Computed values

We ran HSE06 on S interstitial inside the layer of free-standing monolayer 2H-WS2 (remark: the same atoms are lower as another defect; not checked against measurements) and found that its binding energy of the free neutral atom to the sheet (positive if bound) is -4.21 eV.
We ran r2SCAN+rVV10 on Ta_ad on free-standing ML 2H-WSe2 (remark: the same atoms are lower as another defect; not checked against measurements) and found that its binding energy of the free neutral atom to the sheet (positive if bound) is 2.68 eV.
We ran rev-vdW-DF2 on O interstitial inside the layer of free-standing monolayer 2H-MoS2 (remark: the same atoms are lower as another defect; not checked against measurements) and found that its binding energy of the free neutral atom to the sheet (positive if bound) is 2.15 eV.
We ran HSE06 on Ti interstitial inside the layer of free-standing monolayer 2H-MoTe2 (remark: not checked against measurements) and found that its binding energy of the free neutral atom to the sheet (positive if bound) is 3.81 eV.
We ran rev-vdW-DF2 on isolated Pd adatom on an unsupported hBN monolayer (remark: not checked against measurements) and found that its binding energy of the free neutral atom to the sheet (positive if bound) is 1.13 eV.